DFT results

Crystal	Space group	System	Method	Result
KAgS	Pnma	(201) surface	r2SCAN	specific surface energy 0.3 J m⁻²
Sc2PdAl	Fm-3m	(111) surface	r2SCAN	electron work function 3.2 eV
ZnGaAlO4	P4122	-	r2SCAN	calculated density 5.44 g/cm³; cohesive energy (E_coh) 5.20 eV per atom
Sr7Mn6O19	C2/m	-	r2SCAN	net magnetization 0.0 μB per atom